DFT results

At the r2SCAN level, Ce3NiSi3 (Imm2, orthorhombic) shows a magnetisation of 0.27 T and a spin polarisation at Fermi level of 64 %.
According to r2SCAN+U, LiUBr5 (C2/c, monoclinic) has a magnetisation of 0.090 T.
At the r2SCAN level, Ni2RhZn (Cmmm) shows a magnetisation of 0.23 T and a spin polarisation at Fermi level of -27 %.
At the r2SCAN level, TaFeNi2 (P4/mmm, tetragonal) shows a magnetisation of 0.22 T and a spin polarisation at Fermi level of -92 %.
At the r2SCAN level, Ni15CuSb4 (P4/mmm, tetragonal) shows a magnetisation of 0.060 T and a spin polarisation at Fermi level of -10 %.
At the r2SCAN level, Y4ZnAl3 (Imm2, orthorhombic) shows a magnetisation of 0.067 T and a spin polarisation at Fermi level of 34 %.
According to r2SCAN, GdNi2 (Fd-3m) has a magnetisation of 1.80 T and a spin polarisation at Fermi level of 19 %. Experimentally, it has a saturation magnetisation of 1.696 T (MgCu2 type, 0 K).
According to r2SCAN, FeNi5 (Amm2) has a magnetisation of 1.18 T and a spin polarisation at Fermi level of -73 %.